DFT results

Cl6 Pt1 Ra1 [R$\bar{3}$m, rhombohedral], -0.75% biaxial strain parallel to (0001) by hybrid DFT (HSE06) -> average volume per atom 27 Å³/atom